First-principles data

BaAgGe (Imm2) by DFT (r2SCAN) -> Ge 4p orbital occupancy per atom 3.6, occupied Ge 4p band center relative to the Fermi level -2.32 eV
PdTiSb (P$\bar{6}$2m) by DFT (r2SCAN) -> Ti 3d orbital occupancy per atom 2.9, occupied Ti 3d band center relative to the Fermi level -1.72 eV, Pd 4d orbital occupancy per atom 9.4, occupied Pd 4d band center relative to the Fermi level -3.83 eV, Sb 5s orbital occupancy per atom 1.5, occupied Sb 5s band center relative to the Fermi level -10.79 eV
CaFe2Al (Pmma) by DFT (r2SCAN) -> Fe 3d orbital occupancy per atom 6.8, occupied Fe 3d band center relative to the Fermi level -2.41 eV, Al 3p orbital occupancy per atom 2.8, occupied Al 3p band center relative to the Fermi level -2.12 eV
Sr2SmCu2NbO8 (I4/mcm) by r2SCAN+U -> Sm 5d orbital occupancy per atom 1.3, barycentre of the filled part of the Sm 5d band referenced to the valence band edge E$_{v}$ -3.21 eV, Cu 3d orbital occupancy per atom 9.2, barycentre of the filled part of the Cu 3d band referenced to the valence band edge E$_{v}$ -3.63 eV, Nb 4d orbital occupancy per atom 2.5, barycentre of the filled part of the Nb 4d band referenced to the valence band edge E$_{v}$ -4.48 eV